Calculated properties

* CaF2 (space group Fm-3m), K on Ca's site: DD-RSH-CAM minimum K–F interatomic distance in charge state +1 2.43 Å, potassium displacement from the lattice site in the +1 charge state 0.13 Å, minimum K–F interatomic distance in charge state 0 2.51 Å, potassium displacement from the lattice site in the 0 charge state 0.06 Å, minimum K–F interatomic distance in charge state -1 2.56 Å, potassium displacement from the lattice site in the -1 charge state 0.00 Å